Simulation summary

Q: What does HSE06 on r2SCAN geometries give for an O atom (bonded to 2 Ga and 1 Zn; 2.73 Å from the defect) at an O vacancy holding one H (charge -1; as H on metal; the missing O was bonded to 1 In, 2 Ga and 1 Zn; nearest metals Ga at 1.9 Å, Ga at 2.2 Å, In at 2.3 Å, Ga at 2.9 Å and Zn at 3.0 Å) in low-density amorphous InGaZnO4 (4.75 g/cm³) (remark: such values missed their lab check; a learned potential made the glass; metals trap two of the electrons, and in HSE06 such forms are almost never as stable as charge +1)?
A: The C_Q(¹⁷O) is 5.68 MHz.